Computed values

- Sn4ZnPt2 (space group No. 166): PBEsol electronic DOS in a window of about ±0.2 eV centered on the Fermi energy 0.353 states/eV per atom
- D03 AlCu3, +1.5% equibiaxial strain in (110): WC electronic DOS in a window of about ±0.2 eV centered on the Fermi energy 0.270 states/eV per atom, Fermi velocity averaged over the Fermi surface 11.66 10⁵ m/s, strain energy 6.176 meV per atom, mean in-plane normal stress in the tension-positive convention 5.011 GPa